DFT results

Within r²SCAN, W2Ni2Pd3 (Immm) is found to have a ρ of 13.87 g cm⁻³, a cohesive energy (E_coh) of 5.36 eV per atom and a density of states at the Fermi level of 0.734 per eV per atom.